monoclinic CuAl (C2/m), Ti-for-Al substitution, the 4i Al position whose shortest interatomic distance is 2.43 Å, to Cu, lattice parameter β = 125° / DFT-PBEsol (remark: not checked against measurements) / relative formation energy of Ti (most stable site = 0) under extreme Cu-rich conditions, at which a native defect forms at no energy cost 0.00 eV / relative formation energy of Ti (most stable site = 0) under extreme Al-rich conditions, at which a native defect forms at no energy cost 0.56 eV / formation energy relative to the most stable Ti site, at the midpoint of the chemical potential range 0.10 eV
orthorhombic ZrSi2 (Cmcm), Ti-for-Zr substitution / DFT-PBEsol (remark: not checked against measurements) / relative formation energy of Ti (most stable site = 0) under extreme Zr-rich conditions, at which a native defect forms at no energy cost 0.91 eV / relative formation energy of Ti (most stable site = 0) under extreme Si-rich conditions, at which a native defect forms at no energy cost 0.00 eV / formation energy relative to the most stable Ti site, at the midpoint of the chemical potential range 0.00 eV
cubic CoSi (P213), Ti-for-Co substitution / DFT-PBEsol (remark: not checked against measurements; it's magnetic in only some functionals) / relative formation energy of Ti (most stable site = 0) under extreme Co-rich conditions, at which a native defect forms at no energy cost 3.66 eV / relative formation energy of Ti (most stable site = 0) under extreme Si-rich conditions, at which a native defect forms at no energy cost 0.00 eV / formation energy relative to the most stable Ti site, at the midpoint of the chemical potential range 1.62 eV
cubic RhAl (Pm-3m), Ti-for-Al substitution / DFT-r2SCAN (remark: not checked against measurements) / relative formation energy of Ti (most stable site = 0) under extreme Rh-rich conditions, at which a native defect forms at no energy cost 0.00 eV / relative formation energy of Ti (most stable site = 0) under extreme Al-rich conditions, at which a native defect forms at no energy cost 0.00 eV / formation energy relative to the most stable Ti site, at the midpoint of the chemical potential range 0.00 eV
hexagonal TaSi2 (P6222), Ti-for-Si substitution / DFT-PBEsol (remark: not checked against measurements) / relative formation energy of Ti (most stable site = 0) under extreme Ta-rich conditions, at which a native defect forms at no energy cost 0.00 eV / relative formation energy of Ti (most stable site = 0) under extreme Si-rich conditions, at which a native defect forms at no energy cost 5.55 eV / formation energy relative to the most stable Ti site, at the midpoint of the chemical potential range 2.44 eV
Ni2Si (Pnma), Ti on Si's site / DFT-PBEsol (remark: not checked against measurements) / relative formation energy of Ti (most stable site = 0) under extreme Ni-rich conditions, at which a native defect forms at no energy cost 0.00 eV / relative formation energy of Ti (most stable site = 0) under extreme Si-rich conditions, at which a native defect forms at no energy cost 1.86 eV / formation energy relative to the most stable Ti site, at the midpoint of the chemical potential range 0.23 eV